DFT results

We ran r2SCAN+rVV10 on a film of barium tritelluride (101) on beryllium selenide (110) and found that its work per unit area to separate the interface into two free surfaces is 0.33 J/m2, its shortest distance across the interface is 2.49 Å and its potential step due to the interface dipole is -0.33 eV.

We ran r2SCAN+rVV10 on a film of Hf2Ge(112) on tantalum pentoxide (100) (remark: this method failed a lab check: work of separation) and found that its work per unit area to separate the interface into two free surfaces is 2.23 J/m2.

We ran DFT-HSE06 on P-4m2 InGaAs2(112) [zincblende (110)] on P-4m2 AlInP2(100) [zincblende (110)], fit 3 (remark: not checked against measurements) and found that its E_v(InGaAs2) - E_v(AlInP2) is 0.72 eV and its E_c(InGaAs2) - E_c(AlInP2) is -0.87 eV.

We ran DFT-r2SCAN on NiGa on InAlP2(001) and found that its interfacial energy γ is 0.70 J/m2.